Calculated properties

| formula | case | method | remark | result |
|---|---|---|---|---|
| amorphous Ga-Zn oxide (Ga:Zn = 1:1) | O atom (neighbours Ga at 1.89 Å (which has 5 O), Ga at 1.91 Å (5 O), Zn at 2.09 Å (4 O), Zn at 2.32 Å (5 O); 3.71 Å from the defect) at an O vacancy (charge +2; the missing O was bonded to 1 Ga and 3 Zn; nearest metals Ga at 2.1 Å, Zn at 2.7 Å, Zn at 2.8 Å, Zn at 2.9 Å and Ga at 3.2 Å), 1 eV broadening, energy scale calibrated to ZnO's measured peak | r²SCAN with a full core hole | not checked against measurements; a learned potential made the glass; includes a lasting rearrangement of the glass | peak cross-section of the O K-edge absorption (1st of 2 peaks) 1.29 Mb; peak cross-section of the O K-edge absorption (2nd of 2 peaks) 0.69 Mb |
| amorphous InGaZnO4 of low density (5.24 g/cm³) | mean spectrum of 8 random O atoms, defect-free, quenched sample 7, 1 eV broadening, energy scale calibrated to ZnO's measured peak | LAK with a full core hole on r²SCAN geometries | not checked against measurements; a learned potential made the glass | peak cross-section of the O K-edge absorption (the only peak) 0.97 Mb |
| amorphous InGaZnO_x (In/Ga/Zn molar ratio 3/2/1) | O atom (neighbours Ga at 1.93 Å (which has 4 O), Ga at 2.00 Å (5 O), In at 2.17 Å (5 O), In at 2.46 Å (5 O)), quenched sample no. 8, free of defects, convolved with a 1 eV broadening function, energies calibrated on the observed peak of ZnO | LAK with a full core hole on r²SCAN geometries | not checked against measurements; a learned potential made the glass | peak cross-section of the O K-edge absorption (1st of 3 peaks) 1.48 Mb; peak cross-section of the O K-edge absorption (2nd of 3 peaks) 0.87 Mb; peak cross-section of the O K-edge absorption (3rd of 3 peaks) 0.39 Mb |
| amorphous InGaZnO_x (In/Ga/Zn molar ratio 1/2/1) | O atom (of a hydroxyl; neighbours Zn at 2.06 Å (which has 4 O), In at 2.20 Å (6 O), In at 2.32 Å (6 O); H at 0.983 Å; 0.98 Å from the defect) at interstitial H (charge +1; as a hydroxyl; nearest metals Zn at 2.4 Å, Ga at 2.4 Å, In at 2.6 Å, In at 2.6 Å and In at 2.7 Å), spectrum broadened by 1 eV, photon energies calibrated using the experimental ZnO peak | r²SCAN with half a core hole | not checked against measurements; a learned potential made the glass | peak cross-section of the O K-edge absorption (the only peak) 1.48 Mb |
| amorphous indium-gallium oxide (1:5 In:Ga) | O atom (of a hydroxyl; neighbours Ga at 2.02 Å (which has 5 O), Ga at 2.15 Å (5 O), In at 2.32 Å (6 O); H at 0.991 Å; 0.99 Å from the defect) at interstitial H (charge +1; as a hydroxyl; nearest metals Ga at 2.5 Å, Ga at 2.6 Å, In at 2.8 Å, Ga at 2.8 Å and Ga at 2.8 Å), spectrum broadened by 1 eV, photon energies calibrated using the experimental ZnO peak | LAK with a full core hole on r²SCAN geometries | not checked against measurements; a learned potential made the glass; includes a lasting rearrangement of the glass | peak cross-section of the O K-edge absorption (1st of 2 peaks) 1.22 Mb; peak cross-section of the O K-edge absorption (2nd of 2 peaks) 1.04 Mb |
| amorphous indium-zinc oxide (5:1 In:Zn) | O atom (neighbours In at 2.08 Å (which has 5 O), In at 2.14 Å (6 O), In at 2.21 Å (6 O), In at 2.30 Å (6 O)), quenched sample no. 5, free of defects, convolved with a 1 eV broadening function, energies calibrated on the observed peak of ZnO | r²SCAN with half a core hole | not checked against measurements; a learned potential made the glass | peak cross-section of the O K-edge absorption (1st of 2 peaks) 1.28 Mb; peak cross-section of the O K-edge absorption (2nd of 2 peaks) 0.87 Mb |
| amorphous InGaZnO_x (In/Ga/Zn molar ratio 1/4/1) | O atom (of a hydroxyl; neighbours Ga at 1.94 Å (which has 5 O), In at 2.09 Å (5 O); H at 0.987 Å; 0.99 Å from the defect) at interstitial H (charge +1; as a hydroxyl; nearest metals Ga at 2.4 Å, Ga at 2.6 Å, In at 2.6 Å, Ga at 2.8 Å and Ga at 2.9 Å), spectrum broadened by 1 eV, photon energies calibrated using the experimental ZnO peak | LAK with a full core hole on r²SCAN geometries | not checked against measurements; a learned potential made the glass; includes a lasting rearrangement of the glass | peak cross-section of the O K-edge absorption (1st of 4 peaks) 0.59 Mb; peak cross-section of the O K-edge absorption (2nd of 4 peaks) 0.83 Mb; peak cross-section of the O K-edge absorption (3rd of 4 peaks) 1.26 Mb; peak cross-section of the O K-edge absorption (4th of 4 peaks) 1.04 Mb |
| amorphous InGaZnO_x (In/Ga/Zn molar ratio 4/1/1) | O atom (neighbours In at 2.06 Å (which has 5 O), Zn at 2.13 Å (5 O), In at 2.15 Å (6 O), In at 2.29 Å (7 O)), quenched sample no. 7, free of defects, convolved with a 1 eV broadening function, energies calibrated on the observed peak of ZnO | r²SCAN with half a core hole | not checked against measurements; a learned potential made the glass | peak cross-section of the O K-edge absorption (1st of 2 peaks) 1.19 Mb; peak cross-section of the O K-edge absorption (2nd of 2 peaks) 0.98 Mb |